Calculated properties

Q: What does DFT-HSE06 give for zirconium germanate in I41/amd?
A: The computed electronic band gap is 6.2 eV.

Q: What does optB88-vdW give for Mo4AlGeC2 in P-6m2 (under biaxial strain of +1.2% in the (10-10) plane)?
A: The density of states within about 0.2 eV of the Fermi energy is 0.588 states/eV per atom.

Q: What does DFT-HSE06 give for Ag4Ba2SrCaBi4 in C2/m?
A: The atomic volume is 31 Å3/atom.

Task: estimate the DFT-r2SCAN result for InGaTi5Sb7 in R3m.
Answer: mass per unit volume 5.768 g/cc, ⟨d_NN⟩ 2.744 Å, cell length a 4.619 Å, unit cell dimension c 59.66 Å and avg. NN distance at the Ti site (4 neighbors) 2.800 Å

Task: estimate the SOGGA11 result for CdHg3ZnTe5 in R3m.
Answer: hole effective mass (harmonic mean over directions) 0.146 m_e

In the lab, VO2 (phase not stated) shows a band gap of 0.61 eV (semiconducting phase, from analysis of transport data, electrical measurements).
Task: estimate the vdW-DF result for vanadium dioxide in Pbcn.
Answer: computed electronic band gap 0.0 eV

Experiment gives Li2ZnGeS4 (α, orthorhombic) a band gap of 4.07 eV.
Q: What does DFT-HSE06 give for Li2ZnGeS4 in C2?
A: The computed electronic band gap is 3.9 eV.

Q: What does DFT-PBEsol give for FeNi7 in P-6m2?
A: The lowest optical-branch frequency at the BZ center (negative for an imaginary mode) is 137.5 1/cm.

Task: estimate the DFT-HSE06 result for Nb4Ni3 in P6/mmm.
Answer: elastic stiffness constant C33 405.6 GPa, elastic stiffness constant C44 86.24 GPa, isotropic Poisson ratio (VRH) 0.277, longitudinal sound velocity v_l (polycrystalline) 6.297 km s⁻¹, aggregate shear-wave velocity V_S 3.495 km s⁻¹ and Debye temperature (elastic) 475.8 K

Q: What does DFT-PBEsol give for calcium nickel nitride in P4/mmm?
A: The enthalpy of formation is -0.7 eV per atom.

Q: What does DFT (LDA) give for Au2CuAlTe4 in Aem2 (at a pressure of 1.5 GPa)?
A: The density of states within about 0.4 eV of the Fermi energy is 0.515 states/eV per atom.

Q: What does LAK give for K2SrPbSn2O7 in P3?
A: The enthalpy of formation is -1.9 eV per atom.

Q: What does MACE-MPA-0 (machine-learned potential) give for Li2InAsI6 in R-3 (remark: without LO-TO splitting)?
A: The highest optical phonon frequency at Γ is 217 1/cm.

Q: What does MACE-MPA-0 (machine-learned potential) give for Pb7Se3Te4 in R-3m (ordered R-3m structure with 29% unlike-atom pairs)?
A: The enthalpy of formation is -0.5 eV per atom.

Q: What does r²SCAN+D3(BJ) give for Mo3Se4Te2 in P3m1 (at a pressure of 1 GPa)?
A: The atomic volume is 22 Å3/atom.

Q: What does HSE06+D3 give for C4H4O2 in P21 (at a pressure of 0.5 GPa)?
A: The computed electronic band gap is 5.0 eV.

Q: What does rev-vdW-DF2 give for RePtS2Se2 in Cm?
A: The enthalpy of formation is -0.2 eV per atom.

Q: What does PET-OMAD-S (machine-learned potential) give for TaTcIrGa in P42/mmc (remark: without LO-TO splitting)?
A: The highest optical phonon frequency at Γ is 239 1/cm.

Q: What does DFT-HSE06 give for InAl2GaP3Sb in Ima2?
A: The ΔE vs. Pm order is -5.062 meV per atom.

Q: What does PBEsol+D3(BJ) give for Cu2HgSnSe4 in I-4?
A: The lowest optical-branch frequency at the BZ center (negative for an imaginary mode) is 30.53 1/cm.

Q: What does SCAN+rVV10 give for AuAg in P4/nmm?
A: The atomic volume is 17 Å3/atom.

Task: estimate the SCAN result for GaScO3 in R3m.
Answer: enthalpy of formation -2.7 eV per atom

Task: estimate the r²SCAN+SOC result for fergusonite lutetium niobate in C2/c (under uniaxial strain of +2% in the [010] direction, other dimensions fixed).
Answer: computed electronic band gap 4.1 eV

Task: estimate the DFT-PBEsol result for HfZrAg in P4/nmm.
Answer: elastic stiffness constant C33 148.6 GPa, elastic stiffness constant C44 70.24 GPa, isotropic Poisson ratio (VRH) 0.330, longitudinal sound velocity v_l (polycrystalline) 4.155 km s⁻¹, aggregate shear-wave velocity V_S 2.093 km s⁻¹ and Debye temperature (elastic) 256.6 K

Q: What does r²SCAN+D3(BJ) give for HfMoPtS6 in P3m1?
A: The mass per unit volume is 6.236 g/cc, the ⟨d_NN⟩ is 2.445 Å, the cell length a is 3.478 Å, the unit cell dimension c is 16.82 Å and the avg. NN distance at the Mo site (6 neighbors) is 2.459 Å.

Q: What does DFT-r2SCAN give for MoPdS4 in P21/c?
A: The atomic volume is 17 Å3/atom.

Task: estimate the DFT (LDA) result for GaSeS in P-1 (remark: doubtful).
Answer: hole effective mass (harmonic mean over directions) 1.033 m_e

Q: What does DFT-PBEsol give for Sc2ZrNiCu2Ga3 in Cm?
A: The atomic volume is 16 Å3/atom.

Task: estimate the HSE06+D3 result for C7H8N4Te in P21 (under biaxial strain of -3% in the (010) plane) (remark: doubtful).
Answer: hole effective mass (harmonic mean over directions) 5.743 m_e

Q: What does PET-OMAD-S (machine-learned potential) give for Ti4PbSiN2 in P2/m?
A: The compression modulus is 148 GPa.

Q: What does r²SCAN+D4 give for La2GaTe in Cmcm?
A: The computed electronic band gap is 0.0 eV.

Task: estimate the WC result for Sr2RuCuZn6 in C2/m (+3% biaxial strain in the (001) plane, other dimensions held).
Answer: computed electronic band gap 0.0 eV